bare Ru(0001) surface, reaction Ru(EtCp)2 → C14H17Ru* + H* (by C-H scission; Ru(EtCp)2 = bis(ethylcyclopentadienyl)ruthenium) at a full inhibitor layer of methanesulfonic acid (bound by MeSO3H → CH3SO3* + ½ H2; 5.7 per nm²), 1.57 nm² periodic slab model / r²SCAN+rVV10 (remark: an inhibitor lifts off the surface, over an unknown barrier; includes a rearrangement of the surface; the inhibitors move aside, over an unknown barrier) / C–H distance between the reacting atoms in the transition state 1.65 angstrom / H–Ru distance between the reacting atoms in the transition state 3.38 angstrom / C–Ru distance between the reacting atoms in the transition state 2.25 angstrom
cubic Ge (Fd-3m), substitutional P solute on the Ge site at a coherent (111) twin boundary, charge q = +1, vs. the same site in the bulk crystal / PBEsol on rescaled r²SCAN geometries (VASP) (remark: not checked against measurements) / relative energy of the site with local hexagonal stacking at a distance of 1.2 Å from the middle of the fault -0.024 eV / site energy at 2.1 Å from the fault center (cubic stacking) -0.025 eV
orthorhombic LuRuGe (Pnma), structure optimized with r2SCAN, axes chosen so that c > a > b / DFT-PBEsol / G/A (ballistic) across (001) 0.490 ×10¹⁵ S/m² / G/A (ballistic) across (100) 0.346 ×10¹⁵ S/m² / G/A (ballistic) across (010) 0.628 ×10¹⁵ S/m² / G/A (ballistic) across (110) 0.568 ×10¹⁵ S/m² / G/A (ballistic) across (101) 0.434 ×10¹⁵ S/m² / G/A (ballistic) across (011) 0.605 ×10¹⁵ S/m²
clean TiN(100), inhibitor layer of acetic acid (bound by AcOH → C2H3O2* + ½ H2), 1.78 nm² periodic slab model / optB88-vdW//r²SCAN+rVV10 (remark: r2SCAN+rVV10 missed its lab check on layers' densities and losses) / saturation density of molecules, until sites are exhausted or further molecules bind over 1.5 eV more weakly than the first 5.6 molecules per nm²
gas-phase reaction BH2OC(CF3)(CHC(CF3)(O)) → BHOC(CF3)(CHC(CF3)(O)) + H / optB88-vdW//PBE0-D3(BJ) (remark: not checked against measurements) / enthalpy of reaction at 298 K 194.1 kJ mol⁻¹
deposition of NbSi2(s) from NbCl5(g) and 13/8 Si2H6(g), releasing 5/4 SiCl4(g) and 39/8 H2(g) / rev-vdW-DF2 (remark: this method missed its lab check, putting depositions too far uphill) / electronic contribution to the reaction energy -2.63 eV / reaction Gibbs energy at 200 °C with all gaseous species at partial pressures of 1 bar -4.28 eV / reaction Gibbs energy at 300 °C with all gaseous species at partial pressures of 1 bar -4.59 eV / reaction Gibbs energy at 400 °C with all gaseous species at partial pressures of 1 bar -4.90 eV
polar orthorhombic (Pca21) HfO2 with Ba on 3.12% of the cation sites and compensating vacancies on 1.56% of the O sites, stress-free, one quasi-random Hf31BaO63 cell, uniform polarization reversal with the polar and spacer layers swapping roles / DFT-r2SCAN (remark: not checked against measurements) / end-point energy difference of the switching path (final minus initial) at fixed dopant arrangement 26.8 meV per formula unit / Ps = ΔP/2 along the c axis 47.1 μC cm⁻²
β-Si3N4, silicon-on-nitrogen antisite, N site surrounded by 3 Si atoms averaging 1.73 Å away, m_tot(q = 0) = 1 μB, m_tot(q = -1) = 0 μB, q = -1 not in its ground-state configuration / DFT-HSE06 (remark: one charge is never the lowest (negative U); such values missed their lab check) / E_rel (q = 0, from the q = -1 geometry) 0.72 eV / Huang–Rhys factor S for relaxation in charge state 0 from the geometry of charge state -1 9.1 / accepting-mode phonon energy ħΩ for charge state 0, along the 0/-1 configuration coordinate 68 meV / E_rel (q = -1, from the q = 0 geometry) 0.73 eV / Huang–Rhys factor S for relaxation in charge state -1 from the geometry of charge state 0 9.1 / accepting-mode phonon energy ħΩ for charge state -1, along the 0/-1 configuration coordinate 69 meV